First-principles data

With ωB97X-D3(BJ), we obtain for the reactant complex of the gas-phase ligand exchange Rh(CH2CHCH2)3 + AlH(CH3)2 → RhH(CH2CHCH2)2 + Al(CH2CHCH2)(CH3)2 (singlet) a Rh-C distance (bond that the reaction breaks) of 2.17 Å, a Rh-C Mayer bond order (bond that the reaction breaks) of 1.78, a Al-H distance (bond that the reaction breaks) of 1.61 Å, a Al-H Mayer bond order (bond that the reaction breaks) of 0.93, a Rh-H distance (bond that the reaction forms) of 3.44 Å and a Rh-H Mayer bond order (bond that the reaction forms) of 0.03.

Calculations on gaseous Rh(CO)(N2) (name: carbonyl(dinitrogen)rhodium) with ωB97X-D3(BJ) yield a Rh-C distance of 1.878 Å, a Rh-N distance (center to ligand) of 2.058 Å and a C-Rh-N angle of 180 degrees.

With ωB97X-D3(BJ), we obtain for gaseous RhCp2⁺ (singlet, cation of: bis(cyclopentadienyl)rhodium) a Rh-C distance (center to ligand) of 2.167 Å and a Cp-Rh-Cp angle of 180 degrees.

Calculations on the reactant complex (RC) for the ligand-exchange reaction Rh(CH₂CHCH₂)(CO)₂ + AlCl₃ → RhCl(CO)₂ + Al(CH₂CHCH₂)Cl₂ in the gas phase (multiplicity: singlet) with ωB97X-D3(BJ) yield a Rh-C distance (bond that the reaction breaks) of 2.16 Å, a Rh-C Mayer bond order (bond that the reaction breaks) of 1.75, a Al-Cl distance (bond that the reaction breaks) of 2.12 Å, a Al-Cl Mayer bond order (bond that the reaction breaks) of 1.11, a Rh-Cl distance (bond that the reaction forms) of 3.60 Å and a Rh-Cl Mayer bond order (bond that the reaction forms) of 0.04.

With ωB97X-D3(BJ), we obtain for the exchange reaction RhCl₃(g) + Zn(C₂H₅)₂(g) → Rh(C₂H₅)Cl₂(g) + Zn(C₂H₅)Cl(g) (remark: a ground state's spin is unsure) a Rh-C distance (new bond in the first product) of 1.96 Å, a Rh-C Mayer bond order (new bond in the first product) of 1.03 and a Hirshfeld charge on the Rh in the first product of 0.39 e.

With ωB97X-D3(BJ), we obtain for the protonolysis reaction Rh(CH₂CHCH₂)₃ + CH₃CH(CH₃)OH → Rh(CH₃CH(CH₃)O)(CH₂CHCH₂)₂ + CH₃CHCH₂ in the gas phase a Rh-C distance (reacting bond in the first reactant) of 2.13 Å, a Rh-C Mayer bond order (reacting bond in the first reactant) of 1.77, a Hirshfeld charge on the Rh in the first reactant of 0.39 e, a H-O distance (reacting bond in the second reactant) of 0.96 Å and a H-O Mayer bond order (reacting bond in the second reactant) of 0.98.

Calculations on the gas-phase protolysis RhCp(CO)2 + HI → RhI(CO)2 + CpH with ωB97X-D3(BJ) yield a Rh-C distance (reacting bond in the first reactant) of 2.23 Å, a Rh-C Mayer bond order (reacting bond in the first reactant) of 1.68, a Hirshfeld charge on the Rh in the first reactant of 0.21 e, a H-I distance (reacting bond in the second reactant) of 1.61 Å and a H-I Mayer bond order (reacting bond in the second reactant) of 0.99.

With ωB97X-D3(BJ), we obtain for gaseous Rh(CO)2⁺ (singlet, cation of: dicarbonylrhodium) (remark: a ground state's spin is unsure) a Rh-C distance (center to ligand) of 1.856 Å and a C-Rh-C angle of 86 degrees.

With ωB97X-D3(BJ), we obtain for the transition state of the gas-phase ligand exchange RhCp(CO)2 + AlH3 → RhH(CO)2 + AlH2Cp (on the singlet surface) a Rh-C distance (breaking bond) of 2.18 Å, a Rh-C Mayer bond order (breaking bond) of 0.97, a Al-H distance (breaking bond) of 1.93 Å, a Al-H Mayer bond order (breaking bond) of 0.31, a Rh-H distance (forming bond) of 1.64 Å and a Rh-H Mayer bond order (forming bond) of 0.62.

Calculations on the exchange reaction Rh(CH₂CHCH₂)₃(g) + SiH(CH₃)₃(g) → RhH(CH₂CHCH₂)₂(g) + Si(CH₂CHCH₂)(CH₃)₃(g) with ωB97X-D3(BJ) yield a Rh-C distance (reacting bond in the first reactant) of 2.13 Å, a Rh-C Mayer bond order (reacting bond in the first reactant) of 1.77, a Hirshfeld charge on the Rh in the first reactant of 0.39 e, a Si-H distance (reacting bond in the second reactant) of 1.49 Å, a Si-H Mayer bond order (reacting bond in the second reactant) of 0.94 and a Hirshfeld charge on the Si in the second reactant of 0.36 e.

Calculations on gaseous Rh(CO)(N2)⁻ (singlet, anion of: carbonyl(dinitrogen)rhodium) with ωB97X-D3(BJ) yield a Rh-C distance of 1.809 Å, a Rh-N distance (center to ligand) of 1.919 Å and a C-Rh-N angle of 143 degrees.

With ωB97X-D3(BJ), we obtain for gaseous RhMeCl2⁻ (doublet, anion of: dichloro(methyl)rhodium) a Rh-C distance of 1.991 Å, a Rh-Cl distance (center to ligand) of 2.307 Å, a smallest C-Rh-Cl angle of 93 degrees, a largest C-Rh-Cl angle of 94 degrees and a Cl-Rh-Cl angle of 172 degrees.

With ωB97X-D3(BJ), we obtain for the transition state of the gas-phase protolysis RhCp(CO)2 + HI → RhI(CO)2 + CpH (on the singlet surface) a Rh-C distance (breaking bond) of 2.25 Å, a Rh-C Mayer bond order (breaking bond) of 1.66, a H-I distance (breaking bond) of 2.03 Å, a H-I Mayer bond order (breaking bond) of 0.48, a Rh-I distance (forming bond) of 3.61 Å and a Rh-I Mayer bond order (forming bond) of 0.13.

With ωB97X-D3(BJ), we obtain for the product complex (PC) for the ligand exchange Rh(CH₂CHCH₂)₃(g) + SiH₂Cl₂(g) → RhH(CH₂CHCH₂)₂(g) + SiHCl₂CH₂CHCH₂(g) (multiplicity: singlet) a Rh-C distance (bond that the reaction breaks) of 3.65 Å, a Rh-C Mayer bond order (bond that the reaction breaks) of 0.02, a Si-H distance (bond that the reaction breaks) of 1.89 Å, a Si-H Mayer bond order (bond that the reaction breaks) of 0.37, a Rh-H distance (bond that the reaction forms) of 1.61 Å and a Rh-H Mayer bond order (bond that the reaction forms) of 0.55.